{"compound": "cubic CoSi", "space_group": "P213", "system": "isolated 0.44 nm thick (100) slab, 8 atomic layers, both surfaces Co/Si-terminated and cut 1.32 Å above the next Co/Si plane, T = 300 K, transport along the higher-conductivity in-plane <100> direction", "method": "RPBE on rescaled r2SCAN geometries", "remark": "not checked against measurements; functionals differ widely on its moments", "ballistic conductance per width (Fermi level shifted by -0.2 eV) [G₀/nm]": 2.58, "ballistic conductance per width (Fermi level shifted by -0.1 eV) [G₀/nm]": 2.93, "ballistic conductance per width (Fermi level shifted by +0.1 eV) [G₀/nm]": 3.22, "ballistic conductance per width (Fermi level shifted by +0.2 eV) [G₀/nm]": 3.07}
{"compound": "Au", "space_group": "Fm-3m", "system": "free-standing 0.48 nm thick (111) film, 2 atomic layers, 300 K, current along [10-1]", "method": "PBEsol on rescaled r2SCAN geometries", "remark": "not checked against measurements", "ballistic conductance per width (Fermi level shifted by -0.2 eV) [G₀/nm]": 5.72, "ballistic conductance per width (Fermi level shifted by -0.1 eV) [G₀/nm]": 6.08, "ballistic conductance per width (Fermi level shifted by +0.1 eV) [G₀/nm]": 6.28, "ballistic conductance per width (Fermi level shifted by +0.2 eV) [G₀/nm]": 6.09}
{"compound": "cubic Mo", "space_group": "Im-3m", "system": "isolated 3 nm thick (111) slab, [1-21] transport, 33 ML slab, 300 K", "method": "PBEsol on rescaled r2SCAN geometries", "remark": "not checked against measurements", "ballistic conductance per width [G₀/nm]": 20.6, "ballistic conductance per cross-sectional area [×10¹⁵ S/m²]": 0.535, "ratio to the bulk's ballistic conductance per area": 0.419, "ratio to the bulk's conductivity (at the same constant relaxation time)": 0.206}
{"compound": "hexagonal MoP", "space_group": "P-6m2", "system": "isolated 0.49 nm thick (11-20) slab, [1-100] transport, 3 ML slab, 300 K", "method": "PBEsol on rescaled r2SCAN geometries", "remark": "not checked against measurements", "ballistic conductance per width (Fermi level shifted by -0.2 eV) [G₀/nm]": 2.44, "ballistic conductance per width (Fermi level shifted by -0.1 eV) [G₀/nm]": 2.03, "ballistic conductance per width (Fermi level shifted by +0.1 eV) [G₀/nm]": 2.58, "ballistic conductance per width (Fermi level shifted by +0.2 eV) [G₀/nm]": 2.16}
{"compound": "RuSi", "space_group": "Pm-3m", "system": "free-standing 0.21 nm thick (110) film, 1 atomic layer, 300 K, current along [001]", "method": "r²SCAN", "remark": "not checked against measurements; magnetic here, unlike the bulk, perhaps spuriously", "ballistic conductance per width [G₀/nm]": 3.07, "ballistic conductance per cross-sectional area [×10¹⁵ S/m²]": 1.15, "ratio to the bulk's ballistic conductance per area": 2.66, "ratio to the bulk's conductivity (at the same constant relaxation time)": 1.61, "share of the ballistic conductance in the majority spin channel [%]": 46}
{"compound": "cubic Ir", "space_group": "Fm-3m", "system": "isolated 1.36 nm thick (110) slab, [001] transport, 10 ML slab, 300 K", "method": "PBEsol + non-self-consistent spin-orbit coupling on rescaled r2SCAN geometries", "remark": "not checked against measurements", "ballistic conductance per width [G₀/nm]": 18.2, "ballistic conductance per cross-sectional area [×10¹⁵ S/m²]": 1.04, "ratio to the bulk's ballistic conductance per area": 0.533, "ratio to the bulk's conductivity (at the same constant relaxation time)": 0.238}
{"compound": "WC", "space_group": "P-6m2", "system": "free-standing 0.43 nm thick (0001) film, 3 atomic layers, both faces W-terminated, 300 K, current along [1-100]", "method": "r²SCAN", "remark": "not checked against measurements", "ballistic conductance per width [G₀/nm]": 2.62, "ballistic conductance per cross-sectional area [×10¹⁵ S/m²]": 0.477, "ratio to the bulk's ballistic conductance per area": 1.81, "ratio to the bulk's conductivity (at the same constant relaxation time)": 2.10}
{"compound": "cubic IrAl", "space_group": "Pm-3m", "system": "isolated 1.95 nm thick (100) slab, 13 atomic layers, Al-terminated on both sides, T = 300 K, transport along [011]", "method": "RPBE on rescaled r2SCAN geometries", "remark": "not checked against measurements; the relaxation wasn't fully converged", "ballistic conductance per width (Fermi level shifted by -0.2 eV) [G₀/nm]": 8.49, "ballistic conductance per width (Fermi level shifted by -0.1 eV) [G₀/nm]": 8.92, "ballistic conductance per width (Fermi level shifted by +0.1 eV) [G₀/nm]": 11.2, "ballistic conductance per width (Fermi level shifted by +0.2 eV) [G₀/nm]": 13.3}
{"compound": "cubic TiN", "space_group": "Fm-3m", "system": "isolated 0.42 nm thick (100) slab, [001] transport, 2 ML slab, 300 K", "method": "PBEsol on rescaled r2SCAN geometries", "remark": "not checked against measurements", "ballistic conductance per width [G₀/nm]": 6.83, "ballistic conductance per cross-sectional area [×10¹⁵ S/m²]": 1.26, "ratio to the bulk's ballistic conductance per area": 1.11, "ratio to the bulk's conductivity (at the same constant relaxation time)": 0.919}
{"compound": "orthorhombic NiSi", "space_group": "Pnma", "system": "isolated 1.84 nm thick (010) slab, thickness: 11 atomic layers, top-side adsorbate: ordered O at 3.5 atoms/nm², temperature: 300 K, transport direction: [001]", "method": "r²SCAN", "remark": "not checked against measurements", "ballistic conductance per width (Fermi level shifted by -0.2 eV) [G₀/nm]": 7.20, "ballistic conductance per width (Fermi level shifted by -0.1 eV) [G₀/nm]": 7.97, "ballistic conductance per width (Fermi level shifted by +0.1 eV) [G₀/nm]": 7.67, "ballistic conductance per width (Fermi level shifted by +0.2 eV) [G₀/nm]": 7.42}
{"compound": "Ta", "space_group": "Im-3m", "system": "free-standing 0.23 nm thick (110) film, 1 atomic layer, 300 K, current along [1-1-1]", "method": "PBEsol on rescaled r2SCAN geometries", "remark": "not checked against measurements", "ballistic conductance per width [G₀/nm]": 7.16, "ballistic conductance per cross-sectional area [×10¹⁵ S/m²]": 2.39, "ratio to the bulk's ballistic conductance per area": 1.33, "ratio to the bulk's conductivity (at the same constant relaxation time)": 1.34}
{"compound": "cubic Cu", "space_group": "Fm-3m", "system": "isolated 0.72 nm thick (100) slab, thickness: 4 atomic layers, top-side adsorbate: ordered O at 7.8 atoms/nm², temperature: 300 K, transport direction: [011]", "method": "r²SCAN", "remark": "not checked against measurements", "ballistic conductance per width (Fermi level shifted by -0.2 eV) [G₀/nm]": 6.37, "ballistic conductance per width (Fermi level shifted by -0.1 eV) [G₀/nm]": 7.09, "ballistic conductance per width (Fermi level shifted by +0.1 eV) [G₀/nm]": 8.01, "ballistic conductance per width (Fermi level shifted by +0.2 eV) [G₀/nm]": 8.39}
{"compound": "cubic NiSi2", "space_group": "Fm-3m", "system": "isolated 1.86 nm thick (111) slab, 18-atomic-layer slab, both surfaces Si-terminated, unrelaxed spacing of 0.78 Å to the subsurface Ni layer, T = 300 K, transport along [1-21]", "method": "PBEsol on rescaled r2SCAN geometries", "remark": "not checked against measurements", "ballistic conductance per width [G₀/nm]": 12.5, "ballistic conductance per cross-sectional area [×10¹⁵ S/m²]": 0.519, "ratio to the bulk's ballistic conductance per area": 0.854, "ratio to the bulk's conductivity (at the same constant relaxation time)": 0.649}
{"compound": "cubic NiAl", "space_group": "Pm-3m", "system": "isolated 0.61 nm thick (110) slab, thickness: 3 atomic layers, top-side adsorbate: ordered Cl at 8.6 atoms/nm², temperature: 300 K, transport direction: [001]", "method": "r²SCAN", "remark": "not checked against measurements; the adsorbed atoms are so close that they probably repel and overlap", "ballistic conductance per width (Fermi level shifted by -0.2 eV) [G₀/nm]": 6.63, "ballistic conductance per width (Fermi level shifted by -0.1 eV) [G₀/nm]": 6.03, "ballistic conductance per width (Fermi level shifted by +0.1 eV) [G₀/nm]": 6.55, "ballistic conductance per width (Fermi level shifted by +0.2 eV) [G₀/nm]": 6.64}
{"compound": "TaAs", "space_group": "I41md", "system": "free-standing 0.69 nm thick (100) film, 4 atomic layers, 300 K, current along [010]", "method": "RPBE on rescaled r2SCAN geometries", "remark": "not checked against measurements; very sensitive to the Fermi level", "ballistic conductance per width (Fermi level shifted by -0.2 eV) [G₀/nm]": 4.63, "ballistic conductance per width (Fermi level shifted by -0.1 eV) [G₀/nm]": 3.41, "ballistic conductance per width (Fermi level shifted by +0.1 eV) [G₀/nm]": 2.01, "ballistic conductance per width (Fermi level shifted by +0.2 eV) [G₀/nm]": 3.57}
{"compound": "tetragonal WSi2", "space_group": "I4/mmm", "system": "isolated 1.78 nm thick (101) slab, 18-atomic-layer slab, both surfaces Si-terminated, unrelaxed spacing of 0.99 Å to the subsurface W layer, T = 300 K, transport along [010]", "method": "PBEsol on rescaled r2SCAN geometries", "remark": "not checked against measurements", "ballistic conductance per width (Fermi level shifted by -0.2 eV) [G₀/nm]": 11.4, "ballistic conductance per width (Fermi level shifted by -0.1 eV) [G₀/nm]": 10.4, "ballistic conductance per width (Fermi level shifted by +0.1 eV) [G₀/nm]": 6.79, "ballistic conductance per width (Fermi level shifted by +0.2 eV) [G₀/nm]": 5.64}
{"compound": "tetragonal CuAl2", "space_group": "I4/mcm", "system": "isolated 1.84 nm thick (110) slab, [001] transport at 300 K, 17-atomic-layer slab with two Al-terminated surfaces, each cleaved 1.35 Å above the underlying Al layer, top side carrying an ordered N adlayer of 4.9 × 10¹⁴ atoms/cm²", "method": "RPBE on rescaled r2SCAN geometries", "remark": "not checked against measurements", "ballistic conductance per width [G₀/nm]": 13.6, "ballistic conductance per cross-sectional area [×10¹⁵ S/m²]": 0.563, "ratio to the bulk's ballistic conductance per area": 0.499, "ratio to the bulk's conductivity (at the same constant relaxation time)": 0.305, "ratio to the clean film's ballistic conductance (along the same crystal direction)": 0.651}
{"compound": "tetragonal TaP", "space_group": "I41md", "system": "isolated 0.57 nm thick (001) slab, 4 atomic layers thick, inequivalent surfaces, Ta termination on top, T = 300 K, current ∥ the more conductive in-plane ⟨100⟩ axis", "method": "r²SCAN", "remark": "not checked against measurements; magnetic here, unlike the bulk, perhaps spuriously; functionals differ widely on its moments", "ballistic conductance per width [G₀/nm]": 2.88, "ballistic conductance per cross-sectional area [×10¹⁵ S/m²]": 0.391, "ratio to the bulk's ballistic conductance per area": 7.66, "ratio to the bulk's conductivity (at the same constant relaxation time)": 4.92, "share of the ballistic conductance in the majority spin channel [%]": 54}
{"compound": "hexagonal Co", "space_group": "P63/mmc", "system": "isolated 0.64 nm thick (10-10) slab, 6 atomic planes, top and bottom Co-terminated and truncated 0.71 Å above the next plane, [0001] transport at 300 K", "method": "r2SCAN on rescaled PBEsol geometries", "remark": "not checked against measurements", "ballistic conductance per width (Fermi level shifted by -0.2 eV) [G₀/nm]": 8.24, "ballistic conductance per width (Fermi level shifted by -0.1 eV) [G₀/nm]": 7.21, "ballistic conductance per width (Fermi level shifted by +0.1 eV) [G₀/nm]": 7.33, "ballistic conductance per width (Fermi level shifted by +0.2 eV) [G₀/nm]": 8.18}
{"compound": "cubic Rh", "space_group": "Fm-3m", "system": "isolated 1.14 nm thick (100) slab, thickness: 6 atomic layers, top-side adsorbate: ordered N at 6.9 atoms/nm², temperature: 300 K, transport direction: [001]", "method": "RPBE on rescaled r2SCAN geometries", "remark": "not checked against measurements", "ballistic conductance per width [G₀/nm]": 22.5, "ballistic conductance per cross-sectional area [×10¹⁵ S/m²]": 1.51, "ratio to the bulk's ballistic conductance per area": 0.648, "ratio to the bulk's conductivity (at the same constant relaxation time)": 0.375, "ratio to the clean film's ballistic conductance (along the same crystal direction)": 0.819}
{"compound": "cubic ZrN", "space_group": "Fm-3m", "system": "isolated 1.83 nm thick (100) slab, [001] transport, 8 ML slab, 300 K", "method": "PBEsol + non-self-consistent spin-orbit coupling on rescaled r2SCAN geometries", "remark": "not checked against measurements", "ballistic conductance per width (Fermi level shifted by -0.2 eV) [G₀/nm]": 21.3, "ballistic conductance per width (Fermi level shifted by -0.1 eV) [G₀/nm]": 21.8, "ballistic conductance per width (Fermi level shifted by +0.1 eV) [G₀/nm]": 22.4, "ballistic conductance per width (Fermi level shifted by +0.2 eV) [G₀/nm]": 23.6}
{"compound": "cubic Al", "space_group": "Fm-3m", "system": "isolated 1.79 nm thick (100) slab, [011] transport, 9 ML slab, 300 K", "method": "PBEsol on rescaled r2SCAN geometries", "remark": "not checked against measurements", "ballistic conductance per width [G₀/nm]": 32.4, "ballistic conductance per cross-sectional area [×10¹⁵ S/m²]": 1.39, "ratio to the bulk's ballistic conductance per area": 0.954, "ratio to the bulk's conductivity (at the same constant relaxation time)": 0.892}
{"compound": "hexagonal Ru", "space_group": "P63/mmc", "system": "isolated 0.7 nm thick (10-10) slab, [1-210] transport at 300 K, ordered nitrogen adlayer of 8.7 atoms per nm² on top of a slab of 6 atomic layers, each face cut at a plane of ruthenium 0.78 Å above the next plane", "method": "r²SCAN", "remark": "not checked against measurements; magnetic here, unlike the bulk, perhaps spuriously; functionals differ widely on its moments", "ballistic conductance per width [G₀/nm]": 11.4, "ballistic conductance per cross-sectional area [×10¹⁵ S/m²]": 1.26, "ratio to the bulk's ballistic conductance per area": 0.863, "ratio to the bulk's conductivity (at the same constant relaxation time)": 0.617, "share of the ballistic conductance in the majority spin channel [%]": 52, "ratio to the clean film's ballistic conductance (along the same crystal direction)": 0.775}
{"compound": "orthorhombic TiSi", "space_group": "Pnma", "system": "isolated 0.65 nm thick (100) slab, 8-atomic-layer slab, both surfaces Ti-terminated, unrelaxed spacing of 0.86 Å to the subsurface Si layer, T = 300 K, transport along [001]", "method": "r²SCAN", "remark": "not checked against measurements; very sensitive to the Fermi level", "ballistic conductance per width (Fermi level shifted by -0.2 eV) [G₀/nm]": 3.89, "ballistic conductance per width (Fermi level shifted by -0.1 eV) [G₀/nm]": 1.56, "ballistic conductance per width (Fermi level shifted by +0.1 eV) [G₀/nm]": 2.64, "ballistic conductance per width (Fermi level shifted by +0.2 eV) [G₀/nm]": 4.94}